Computed values

Within r²SCAN+rVV10, a surface Ir atom (bonded to 9 Ir, and to W of the adsorbate; 0.2 Å above the adsorbate-free surface's top heavy atom; one of 2 alike) beside the adsorbed product of the step WCl4* → WCl3* + Cl* (earlier: WCl5 dissociates at its bond to Cl) on bare Ir(111) (coverage 0.98 per nm²) (remark: the product may have lower forms) is found to have a shortest bond length Ir-Ir of 2.63 Å, a longest bond length Ir-Ir of 2.93 Å and a bond length Ir-W (to the adsorbate) of 2.39 Å.